HgK2SiS2Se2 (space group #5) was studied in r²SCAN, where its average of the 4 shortest interatomic distances from the K site equals 3.274 angstrom.